isolated Zn⁰–Tc⁰ atom pair, lowest electronic state identified | scalar-relativistic r2SCAN | energy separation of the two lowest-lying electronic configurations found at an internuclear distance of 2.2 Å 0.40 eV | energy separation of the two lowest-lying electronic configurations found at an internuclear distance of 2.4 Å 0.34 eV